## zinc monoxide (ZnO), strontium substituting for zinc, neutral defects, 1 × 10²⁰ cm⁻³, directionally averaged
PBEsol (partly with r2SCAN force constants) + T-matrix and Boltzmann transport results
remark: the same calculation in r2SCAN missed its lab check
reduction of the lattice thermal conductivity at 300 K: 37 %
added thermal resistivity at 300 K: 13 m K/kW

## zinc telluride (ZnTe), arsenic substituting for tellurium, [defect] = 1×10²⁰ cm⁻³, q = -1, ignoring scattering from mobile carriers
PBEsol (partly with r2SCAN force constants) + T-matrix and Boltzmann transport results
remark: the same calculation in r2SCAN missed its lab check on dopants that give free carriers; the defect's scattering is probably a little low
reduction of the lattice thermal conductivity at 300 K: 10 %
added thermal resistivity at 300 K: 5.4 m K/kW

## zinc monoselenide (ZnSe), nitrogen substituting for selenium, [defect] = 1×10²⁰ cm⁻³, q = -1, ignoring scattering from mobile carriers
HSE06 (partly with r2SCAN force constants) + T-matrix and Boltzmann transport results
remark: the same calculation in r2SCAN missed its lab check on dopants that give free carriers; the defect's scattering is probably a little low
reduction of the lattice thermal conductivity at 300 K: 20 %
added thermal resistivity at 300 K: 14 m K/kW

## elemental silicon (Si), aluminum interstitial, charge state +2, 1 unpaired electron, free-carrier scattering neglected, defect concentration 1 × 10²⁰ cm⁻³
HSE06 (partly with r2SCAN force constants) + T-matrix and Boltzmann transport results
remark: the same calculation in r2SCAN missed its lab check on dopants that give free carriers; leaves out scattering by the defect's spin or reorientation
reduction of the lattice thermal conductivity at 300 K: 34 %
added thermal resistivity at 300 K: 2.9 m K/kW

## zinc-blende InP (F-43m), B on P's site, neutral, 2 unpaired electrons, 1e20 defects/cm³
r2SCAN + T-matrix and Boltzmann transport results
remark: this method missed its lab check; leaves out scattering by the defect's spin or reorientation; rough, as its electronic state depends on the k-points; sensitive to a small gap between the defect's levels
reduction of the lattice thermal conductivity at 300 K: 74 %
added thermal resistivity at 300 K: 44 m K/kW